Calculated properties

Compound & System & Method & Remark & Result \\
\hline
am-Ga2O3 & free of defects & r²SCAN ΔSCF & such values missed their lab check; a learned potential made the glass & change in the mean binding-energy difference O 1s less Ga 2p (relative to crystalline β-Ga2O3, mean over 4 quenched samples) -0.10 eV; change in the mean binding-energy difference O 1s less Ga 2p (relative to crystalline β-Ga2O3, lowest of 4 quenched samples) -0.12 eV; change in the mean binding-energy difference O 1s less Ga 2p (relative to crystalline β-Ga2O3, highest of 4 quenched samples) -0.08 eV; run-to-run scatter (1σ, 4 melt-quench runs) of the change in average ΔE_B(O 1s − Ga 2p) 0.02 eV \\
low-density amorphous InGaZnO4 (4.75 g/cm³) & free of defects & r²SCAN ΔSCF & such values missed their lab check; a learned potential made the glass & change in the mean binding-energy difference O 1s less Ga 2p (relative to crystalline β-Ga2O3, mean over 8 quenched samples) -0.25 eV; change in the mean binding-energy difference O 1s less Ga 2p (relative to crystalline β-Ga2O3, lowest of 8 quenched samples) -0.34 eV; change in the mean binding-energy difference O 1s less Ga 2p (relative to crystalline β-Ga2O3, highest of 8 quenched samples) -0.14 eV; run-to-run scatter (1σ, 8 melt-quench runs) of the change in average ΔE_B(O 1s − Ga 2p) 0.07 eV; change in the mean binding-energy difference O 1s less In 3d (relative to crystalline In2O3, mean over 8 quenched samples) 0.11 eV; change in the mean binding-energy difference O 1s less In 3d (relative to crystalline In2O3, lowest of 8 quenched samples) 0.04 eV \\
amorphous In-Ga oxide (In:Ga = 3:1) & defect-free & LAK ΔSCF on r²SCAN geometries & such values missed their lab check; a learned potential made the glass & change in the mean binding-energy difference O 1s less Ga 2p (relative to crystalline β-Ga2O3, mean over 4 quenched samples) -0.37 eV; change in the mean binding-energy difference O 1s less Ga 2p (relative to crystalline β-Ga2O3, lowest of 4 quenched samples) -0.46 eV; change in the mean binding-energy difference O 1s less Ga 2p (relative to crystalline β-Ga2O3, highest of 4 quenched samples) -0.30 eV; run-to-run scatter (1σ, 4 melt-quench runs) of the change in average ΔE_B(O 1s − Ga 2p) 0.07 eV; change in the mean binding-energy difference O 1s less In 3d (relative to crystalline In2O3, mean over 4 quenched samples) -0.02 eV; change in the mean binding-energy difference O 1s less In 3d (relative to crystalline In2O3, lowest of 4 quenched samples) -0.09 eV \\
amorphous Ga-Zn oxide (Ga:Zn = 2:1) & defect-free, quenched sample 1 & LAK ΔSCF on r²SCAN geometries & such values missed their lab check; a learned potential made the glass & average O 1s − Ga 2p core-level binding energy difference minus that of crystalline β-Ga2O3 -0.07 eV; mean O 1s − Zn 2p core-level binding energy difference minus that of crystalline ZnO -0.07 eV \\
amorphous In-Ga-Zn-O (In:Ga:Zn = 5:1:3) & free of defects & r²SCAN ΔSCF & such values missed their lab check; a learned potential made the glass & change in the mean binding-energy difference O 1s less Ga 2p (relative to crystalline β-Ga2O3, mean over 4 quenched samples) -0.42 eV; change in the mean binding-energy difference O 1s less Ga 2p (relative to crystalline β-Ga2O3, lowest of 4 quenched samples) -0.59 eV; change in the mean binding-energy difference O 1s less Ga 2p (relative to crystalline β-Ga2O3, highest of 4 quenched samples) -0.25 eV; run-to-run scatter (1σ, 4 melt-quench runs) of the change in average ΔE_B(O 1s − Ga 2p) 0.14 eV; change in the mean binding-energy difference O 1s less In 3d (relative to crystalline In2O3, mean over 4 quenched samples) 0.01 eV; change in the mean binding-energy difference O 1s less In 3d (relative to crystalline In2O3, lowest of 4 quenched samples) -0.05 eV \\
a-Ga-Zn-O (cation ratio Ga:Zn = 5:1) & quenched, defect-free, sample ID 2 & r²SCAN ΔSCF & such values missed their lab check; a learned potential made the glass & average O 1s − Ga 2p core-level binding energy difference minus that of crystalline β-Ga2O3 -0.05 eV; mean O 1s − Zn 2p core-level binding energy difference minus that of crystalline ZnO 0.03 eV \\
amorphous Ga-Zn oxide (Ga:Zn = 1:2) & defect-free, quenched sample 2 & HSE06 ΔSCF on r²SCAN geometries & such values missed their lab check; a learned potential made the glass & average O 1s − Ga 2p core-level binding energy difference minus that of crystalline β-Ga2O3 -0.18 eV; mean O 1s − Zn 2p core-level binding energy difference minus that of crystalline ZnO -0.34 eV \\
a-Ga-Zn-O (cation ratio Ga:Zn = 1:1) & quenched, defect-free, sample ID 1 & LAK ΔSCF on r²SCAN geometries & such values missed their lab check; a learned potential made the glass & average O 1s − Ga 2p core-level binding energy difference minus that of crystalline β-Ga2O3 -0.10 eV; mean O 1s − Zn 2p core-level binding energy difference minus that of crystalline ZnO -0.18 eV \\